Crystal & Space group & System & Method & Remark & Result \\
\hline
Ti$_{3}$Ir$_{2}$NiGa$_{3}$(10$\bar{1}$0) & P$\bar{6}$2m, hexagonal & 12.3-Å-thick slab & r²SCAN+rVV10 & - & work function Φ 4.4 eV \\
Co$_{13}$Ni$_{3}$ & Amm2, orthorhombic & neutral Ni monovacancy (next to 10 Co and 2 Ni), 32-atom supercell & EV93 & - & N(E) within ~0.4 eV of E$_{F}$ 0.955 states/eV per atom; spin polarization ratio near the Fermi energy -70.03 %; total magnetization of the cell 46.74 μB; largest atomic spin magnetic moment 1.744 μB \\
Cd5STeSe3 & Cm & - & PBEsol & - & atomic volume 23 Å³/atom \\
InBP$_{2}$ & P3m1, trigonal & - & PBEsol & - & N(E) within ~0.4 eV of E$_{F}$ 0.155 states/eV per atom \\
Co$_{2}$PtPd & P4/mmm, tetragonal & - & HSE06 & - & theoretical VBM–CBM gap 0.0 eV \\
CaZnIn$_{5}$ & P4/mmm, tetragonal & Au replacing Zn, 1-in-4 replacement & vdW-DF3-opt2 & - & N(E) within ~0.4 eV of E$_{F}$ 0.442 states/eV per atom \\
TaW$_{2}$Mo & Immm, orthorhombic & neutral W-on-Ta antisite, 36-atom supercell & r2SCAN & - & N(E) within ~0.4 eV of E$_{F}$ 0.402 states/eV per atom \\
Cs4Au2AsBi & Amm2 & Sb substituting for Bi, 1 in 4 & SOGGA & doubtful: it includes the strain energy of another functional's geometry & energy of substitution -0.3 eV \\
SrCa$_{2}$YSe$_{4}$ & P2/m, monoclinic & neutral Y-on-Ca antisite (site 1 of 2), relative to the pure elements, supercell of 32 atoms & PBEsol & - & formation energy 0.5 eV \\
CoNi$_{2}$(001) & I4$_{1}$/amd, tetragonal & 10.3-Å-thick slab & PBEsol & doubtful & spin polarization ratio near the Fermi energy -73.60 % \\
YIr$_{6}$Ge$_{3}$Si & P$\bar{6}$m2, hexagonal & - & HSE06 & - & N(E) within ~0.4 eV of E$_{F}$ 0.244 states/eV per atom \\
ScHf$_{3}$Te$_{8}$ & C2/m, monoclinic & - & r²SCAN+D3(BJ) & - & atomic volume 31 Å³/atom \\